Computed values

Calculations on La<sub>2</sub>PtAs in Cmcm, orthorhombic with r2SCAN+rVV10 yield an imaginary part of the dielectric constant due to interband transitions at 3 eV of 12 and an imaginary part of the dielectric constant due to interband transitions at 5 eV of 8.4.
With DFT (r2SCAN), we obtain for TaW in P4/nmm, tetragonal an imaginary part of the dielectric constant due to interband transitions at 0.5 eV of 14, an imaginary part of the dielectric constant due to interband transitions at 0.75 eV of 17, an imaginary part of the dielectric constant due to interband transitions at 1 eV of 26, an imaginary part of the dielectric constant due to interband transitions at 1.25 eV of 24, an imaginary part of the dielectric constant due to interband transitions at 1.5 eV of 21 and an imaginary part of the dielectric constant due to interband transitions at 2 eV of 21.